Calculated properties

r2SCAN+rVV10 predicts that CaO₄Br₂ in Ccce, no. 68 (remark: doubtful: it includes the strain energy of another functional's geometry) has a formation energy of -0.99 eV/atom. PBEsol predicts that CaLu₂SnO₆ in R3, no. 146 (remark: doubtful) has a hole mass (harmonic mean over directions) of 4.001 m_e.